Calculated properties

- Hf(NMe2)4 adsorbed on fluorinated rutile SnO2(110), with 4.7 terminal F and 4.7 bridging F per nm², coverage 0.78 per nm², reacted: its Hf on 2 F, rearranged, and in the adsorbate 1 N-N bond formed: RPBE-D3//r2SCAN+rVV10 (remark: not checked against measurements; electrons probably enter the slab's conduction band, so it's sensitive to the cell and method; depends on the slab's thickness; other products may be lower) E$_{ads}$ for reactive adsorption from the gas phase (negative if exothermic) -3.53 eV
- a-Si$_{3}$N$_{4}$ (NH$_{2}$ areal density = 4.3 nm⁻², NH areal density = 4.3 nm⁻²), etch step (*N)SiF3 + HCl(g) → *NH + SiClF3(g) (HCl breaking the last Si-N back bond; once the site has reacted with 2 HF), scission of the 1.68 Å bond at the Si with starting bonds Si-F 1.57, 1.58, 1.59 Å and Si-N 1.68 Å, in-plane cell area 1.16 nm²: HSE06-D3(BJ)//r2SCAN+rVV10 (remark: not checked against measurements; its edge-sharing tetrahedra may be unusually reactive; one patch of a glass that a learned potential made; one site of one small amorphous model; the reference surface relaxed to a lower form; the surface is metastable, as it has a lower form) overall reaction energy (isolated reactants to isolated products) 0.19 eV, final-state energy relative to the separated reactants (products still adsorbed) -0.06 eV
- amorphous 10:1:1 indium-gallium-zinc oxide, Zn atom (bonded to 5 O; 3.07 Å from the defect) at interstitial H (charge +1; as a hydroxyl; nearest metals In at 2.7 Å, In at 2.7 Å, In at 2.9 Å, Zn at 3.1 Å and In at 3.1 Å): DFT-r2SCAN (remark: not checked against measurements; a learned potential made the glass; without the cell's charged background, about 0.2 eV higher per unit of positive charge; with the core hole its sign may differ) initial-state Zn 1s binding energy relative to the average for zinc in the defect-free film -0.21 eV, Zn 1s BE shift (initial state only, same atom, defective minus pristine) 0.05 eV
- V_Ga + 2 H near the Al$_{2}$SiO$_{5}$/GaN(0001) interface, 3.5 Å deep in GaN, interface 1, Ga-face (0001) GaN/Al$_{2}$SiO$_{5}$: HISS (remark: one site in one model; includes a wider rearrangement of the stack; a broken-symmetry spin state; not checked against measurements) passivation energy gain relative to 2 free H atoms (positive = bound), for charge +1 both with and without the added atoms 8.28 eV
- a Si dangling bond (backed by two Si and one O) near the interface of HfO2 on Si(001), 0.4 Å into the Si from interface 1, the upper (001) face of Si against HfO2, total charge 0, reaction: Si• + NH3 → Si-NH2 + H: HISS (remark: one path at one site in one model; the bonds that change differ from those named; the released atom ends up bonded, not free; the products have a lower arrangement; not checked against measurements) final-state energy on the reaction path, measured from the unreacted neutral dangling bond and isolated NH$_{3}$ 0.41 eV
- the reaction MoH2* + H* → MoH* + H2* on Si-terminated Mo5Si3(110): harmonic transition-state theory on r2SCAN+rVV10//rev-vdW-DF2 (remark: the same calculation in rev-vdW-DF2 missed its lab check on barriers; a much lower path may exist) log10 k$_{fwd}$ (s⁻¹ per site, unit coverages) at 200 °C -10.8, log10 k$_{fwd}$ (s⁻¹ per site, unit coverages) at 300 °C -6.7, log10 k$_{fwd}$ (s⁻¹ per site, unit coverages) at 400 °C -3.8, log10 of the reverse reaction rate per site in s⁻¹ at unit coverages and 300 °C -0.7
- reaction Ni(CH2CHCH2)(Cp)* → Ni(cyclo[CCHCHCHCH])(CH2CHCH2)* + H* on Ni/Si-terminated NiSi(010) (axes b < a < c): harmonic transition-state theory on r2SCAN+rVV10//rev-vdW-DF2 (remark: the same calculation in rev-vdW-DF2 missed its lab check on barriers; an adsorbate's ring lies on the surface, and has nearly left its metal; the barrier may be far too high, as the path may not begin at the reactant's lowest pose) log10 of the reverse reaction rate per site in s⁻¹ at unit coverages and 300 °C -5.0
- single rhodium adatom at an A-type step, with its square microfacet, on Pt(111): DFT-PBEsol (remark: functionals disagree on its spin) nearest-neighbor Pt distance at the step foot 2.54 Å, adatom Bader charge at the step's foot 0.21 e, absolute Hirshfeld spin magnetic moment at the base of the step 0.00 μ_B
- amorphous In$_{2}$O$_{3}$ (a-In$_{2}$O$_{3}$), O atom (bonded to 4 In; 2.46 Å from the defect) at interstitial H (charge -1; as a hydroxyl; nearest metals In at 2.6 Å, In at 2.7 Å, In at 2.8 Å, In at 2.8 Å and In at 2.9 Å): DFT-r2SCAN (remark: not checked against measurements; a learned potential made the glass; metals trap two of the electrons, and in HSE06 such forms are almost never as stable as charge +1; includes a lasting rearrangement of the glass; without the cell's charged background, about 0.2 eV higher per unit of positive charge; with the core hole its sign may differ) initial-state O 1s binding energy relative to the average for oxygen in the defect-free film -0.03 eV, O 1s BE shift (initial state only, same atom, defective minus pristine) 0.01 eV
- cubic C (carbon) [#227], C vacancy at the core of a Lomer edge dislocation, Burgers vector 1/2⟨110⟩, line along ⟨110⟩, glide plane (001), core structure: 5/7 ring, one defect per 10.1 Å of line: HSE06 on r2SCAN geometries (remark: not checked against measurements; the crystal between the cell's cores is strongly sheared) ground-state charge of the core-segregated defect with E$_{F}$ at the middle of the band gap -1 e, equilibrium charge state q in the bulk for E$_{F}$ = E$_{VBM}$ + E$_{g}$/2 -1 e, (+2/+1) transition level above the bulk valence band maximum for the defect at the dislocation core 0.22 eV, (+1/0) transition level above the bulk valence band maximum for the defect at the dislocation core 0.51 eV, (0/-1) transition level above the bulk valence band maximum for the defect at the dislocation core 2.26 eV, (-1/-2) transition level above the bulk valence band maximum for the defect at the dislocation core 3.64 eV
- bare α-Al2O3(0001), surface Al atom (bonded to 3 O, and to C of the adsorbate; 0.3 Å above the adsorbate-free surface's top heavy atom) beside the adsorbed product of the step CCTBA → CO* + C11H10Co2O5* (CCTBA dissociates at its Co-C bond), coverage 0.73 per nm²: r2SCAN ΔSCF on r2SCAN+rVV10 geometries (remark: its lab check passed, but had no case like this; the product may have lower forms) E$_{B}$(Al 2p3/2) − E$_{B}$(substrate Al 2p3/2) -0.03 eV, Al 2p3/2 core-level shift excluding final-state screening, relative to the same line of the substrate -0.35 eV, final-state contribution to the Al 2p3/2 core-level shift relative to the substrate peak 0.32 eV
- zinc-blende GaP [F-43m], Sb on Ga's site, charge -1, spin 1/2, about C3v symmetry, nucleus: P with 4 Ga at 2.36 to 2.37 Å, 3.85 Å from the atom with the most spin, mean of 3 alike: r2SCAN on HSE06 geometries spin-up minus spin-down electron count in the atom's Voronoi cell 0.012 electrons
- the reaction Ir(cyclo[CH2CHCHCHCHCH])* → Ir* + cyclo[CH2CHCHCHCHCH]* on Ir(100): RPBE//rev-vdW-DF2 (remark: an earlier saddle may be higher) forward barrier E$_{a}$,fwd, referenced to the adsorbed reactant 1.45 eV
- bilayer of α-In2Se3-type In2Te3 (fourfold side down) in AbBcA CbBaC stacking, stacking listed bottom to top, anions in uppercase: HSE06-D3(BJ) on r2SCAN+rVV10 geometries (remark: not checked against measurements; a layer's own planes slip at some shifts, so it may keep its form only by symmetry) potential step ΔV (upper minus lower vacuum) -2027.1 mV
- cubic ZnTe (zinc telluride) [#216], silicon substituting for zinc, neutral charge state, relaxed off-site Si, interstitial-vacancy-like configuration: PBEsol (partly with r2SCAN force constants) + T-matrix (remark: not checked against measurements) lowest resonant phonon-scattering frequency, sharp or broad, from the scattering phase shifts 2.3 THz
- bare rutile GeO2(110), ordered monolayer of the phosphonic acid C18H39O3P (R-PO(OH)2 → RPO3H* + H*, R = octadecyl, H* on a surface anion), 3.74 molecules per nm², 2 per cell: r2SCAN+rVV10 on rev-vdW-DF2 geometries (remark: this kind of calculation missed its lab check; sensitive to the slab's thickness; such changes were mostly too negative; protons moved, so the layer isn't quite the equation's product) surface-dipole contribution to the work function change on coating (vacuum-level step, no band bending) -2.50 eV
- fluorinated m-HfO$_{2}$($\bar{1}$11) with 18.3 F/nm², reaction Hf* + 4 F* + 3 iPrOH(g) → Hf vacancy + HfF(OiPr)3(g) + 3 HF(g) at a top Hf atom (originally bonded to 6 F; already out on the surface, 6.3 Å from its lattice site), reconstructed surface, 1.31 nm² cell: ωB97M-V//r2SCAN+rVV10 (remark: r2SCAN+rVV10 missed its lab check on which materials etch; the surface has many rebuilt forms, and lower ones may exist; the surface is metastable, as it has a lower form) overall reaction energy per atom removed 3.71 eV
- clean GaN(10-10), reaction NH3(g) → NH2* + H* (dissociative adsorption; NH2 goes to the Ga atom and H to the N atom) at two top atoms that face each other across a trough (bare Ga and bare N), 1.32 nm² cell: r2SCAN+rVV10 (remark: not checked against measurements) adsorption energy before reaction (negative if bound) -1.67 eV, reaction energy relative to the separated reactants -1.69 eV
- tetragonal ZrO$_{2}$:Ce (P42/nmc, Ce at 12.5% of cations), coherent with the (001) plane of the polar phase at 0% biaxial strain, in its own most stable orientation, one SQS supercell (Zr$_{28}$Ce$_{4}$O$_{64}$): DFT (LDA) (remark: the same calculation in r2SCAN+rVV10 missed its lab check) energy referenced to the polar Pca21 film -2.4 meV per formula unit
- a-In-Zn-O (cation ratio In:Zn = 5:1), In atom (bonded to 5 O; 3.29 Å from the defect) at interstitial H (charge -1; as a hydroxyl; nearest metals In at 2.6 Å, In at 2.6 Å, In at 2.7 Å, Zn at 2.9 Å and In at 2.9 Å): LAK on r2SCAN geometries (remark: such values missed their lab check, which had only other elements; a learned potential made the glass; it may ionize in a larger cell; metals trap two of the electrons, and in HSE06 such forms are almost never as stable as charge +1; includes a lasting rearrangement of the glass) ¹¹⁵In nuclear quadrupole coupling constant (C_Q) -179 MHz
- α-AlF3(01-12) at its sixfold site, ligand transfer F* + Sn(acac)2 → acac* + SnF(acac), which hands acac to a top Al atom (originally bonded to 6 F), 1.92 nm² cell: r2SCAN+rVV10 (remark: the saddle may be that of another motion) zero-point correction to the activation barrier (from an intermediate) -0.03 eV, ΔZPE of the transition state relative to the separated reactants 0.01 eV
- clean Ge(100)-p(2×2) with buckled dimers, C atom (bonded to 3 H and N; one of 8 alike) of intact adsorbed Ti(NMe2)4, coverage 0.78 × 10¹⁴ cm⁻²: HSE06 ΔSCF on r2SCAN+rVV10 geometries (remark: its lab check passed, but had no case like this) C 1s core ionization energy (relative to the vacuum level of the surface with no adsorbate, calibrated using one experimental peak) 290.75 eV
- Rh(CH$_{2}$CHCH$_{2}$)$_{3}$ adsorbed on I-precovered Rh(111) with 3.8 I atoms per nm², slab area 1.57 × 10⁻¹⁴ cm² per cell: rev-vdW-DF2 closest C(ads)–Rh(surf) contact 2.18 Å, longest Rh-C bond length in the adsorbate 2.45 Å, maximum C-C bond length within the adsorbate 1.45 Å
- a single Au adatom on Ru(0001) under 3% of biaxial tension: transition-state theory on RPBE with r2SCAN+rVV10's prefactor (remark: not checked against measurements) Γ$_{hop}$ per path in the easiest direction at 25 °C 2.5e+10 s⁻¹, Γ$_{hop}$ per path in the easiest direction at 100 °C 5.4e+10 s⁻¹
- the transition state of the gas-phase abstraction Ti(CH3CH(CH3)O)4 + CH3 → Ti(CH3CH(CH2)O)(CH3CH(CH3)O)3 + CH4, doublet path: ωB97X-D3(BJ) d(C–H) of the breaking bond 1.34 Å, breaking-bond C-H MBO 0.51, interatomic distance R(C-H) of the incipient bond 1.36 Å, MBO of the forming C–H bond 0.54
- hexagonal MoP (molybdenum phosphide) [#187], Cl bound to the Mo vacancy: DFT-r2SCAN (remark: not checked against measurements) log₁₀ c$_{v}$ for 50% Cl trapping at 100 °C (c$_{v}$ in vacancies per host atom) -49.9, log₁₀ c$_{v}$ for 50% Cl trapping at 400 °C (c$_{v}$ in vacancies per host atom) -28.1, log₁₀ c$_{v}$ for 50% Cl trapping at 800 °C (c$_{v}$ in vacancies per host atom) -18.0
- Ga dangling-bond site backed by three N and substituted with Si, near the interface of SiO$_{2}$ on the polar orientations of Al$_{0.25}$Ga$_{0.75}$N, 0.5 Å inside Al$_{0.25}$Ga$_{0.75}$N from interface 1, where its (0001) metal face meets SiO$_{2}$: DFT-r2SCAN (remark: one site in one model; one charge is only metastable; the carrier is trapped on other atoms nearby; the same calculation in HSE06 missed its lab check) energy of the 0/-1 transition level relative to the valence-band edge of Al$_{0.25}$Ga$_{0.75}$N 2.99 eV
- the aqueous cleavage of the Si-Si bond of Si(OH)3-Si(OH)3 (a cluster model of silicon) by HF2⁻, 3 further explicit waters, etchant at 1 mol/L, associative path: LC-ωPBE-D3(BJ)/SMD//B3LYP-D4 (remark: this method missed its lab check; the change with temperature is unreliable) log₁₀(k$_{TST}$/s⁻¹) per bond (80 °C, [etchant] = 1 M) -2.9
- aqueous Ti(OH)$_{3}$-OTi(OH)$_{3}$ + OH⁻ reaction (Ti–O cleavage, TiO$_{2}$ cluster model), 1 M etchant, +4 explicit H2O, hydrolytic cleavage: ωB97M-V/SMD//B3LYP-D4 (remark: this method missed its lab check; the change with temperature is unreliable; the metal has fewer neighbors than in many solids, so may react far more easily than its film; the metal may hold too few waters; ωB97M-V's barriers on metals are below measured ones; forms with a further bridge, which can be much lower, were left out) Gibbs free energy of activation ΔG‡ at 80 °C for the greatest climb from the reactants or any previously reached minimum 38.0 kJ mol⁻¹, log₁₀(k$_{TST}$/s⁻¹) per bond (80 °C, [etchant] = 1 M) 7.2
- amorphous 1:3:6 indium-gallium-zinc oxide, O atom (neighbours Ga at 1.81 Å (which has 4 O), Zn at 1.90 Å (4 O), Zn at 1.97 Å (4 O); 2.46 Å from the defect) at an O vacancy (charge 0; the missing O was bonded to 2 Ga and 2 Zn; nearest metals Ga at 1.5 Å, Zn at 1.6 Å, Zn at 2.3 Å, Ga at 2.7 Å and Ga at 3.5 Å), spectrum broadened by 1 eV, photon energies calibrated using the experimental ZnO peak: r2SCAN with a full core hole (remark: such values missed their lab check; a learned potential made the glass) oxygen K-edge photoabsorption onset (defined by σ reaching 0.25 Mb) 531.84 eV, absorption-weighted mean photon energy ⟨E⟩ at the O K edge from 528 to 548 eV 538.59 eV, photon energy of the 1st of 4 absorption maxima at the oxygen K edge 532.8 eV, O K-edge absorption peak energy (2nd of 4 peaks) 535.3 eV, O K-edge XANES peak position (peak 3 of 4) 536.8 eV, oxygen K-edge absorption peak energy (4th of 4 peaks) 543.1 eV
- NbN(100), starting from the clean surface, with 2.6 N per nm² each exchanged for 3 F, reaction N(surface) + 3/2 F2(g) → 3 F(surface) + 1/2 N2(g), periodic surface cell, 0.78 nm² in area: RPBE//r2SCAN+rVV10 (remark: not checked against measurements) average ΔE of reaction over the coverage range from zero to the present coverage -10.26 eV
- bare monoclinic ZrO2(-111), surface O atom (bonded to 2 Zr, and to Zn of the adsorbate; level with the adsorbate-free surface's top heavy atom) beside intact adsorbed ZnEt2, coverage 0.75 per nm²: PBEsol ΔSCF on r2SCAN+rVV10 geometries (remark: its lab check passed, but had no case like this) O 1s core ionization energy (relative to the vacuum level of the surface with no adsorbate, calibrated using one experimental peak) 534.62 eV, E$_{B}$(O 1s) − E$_{B}$(substrate O 1s) -0.71 eV